According to rev-vdW-DF2, cyclo[C(CHCH)CHCHCHCH](ads) + O(ads) → cyclo[C(CCH)CHCHCHCH](ads) + OH(ads) on Mo(110) (remark: this method missed its lab check) has an activation energy relative to the separately adsorbed reactants of 1.75 eV.

At the rev-vdW-DF2 level, EtCp + O → cyclo[C(CH₂CH₃)CCHCHCH] + OH (all species adsorbed on Ru(101̄5)) (remark: this method missed its lab check) shows an activation energy relative to the separately adsorbed reactants of 1.52 eV.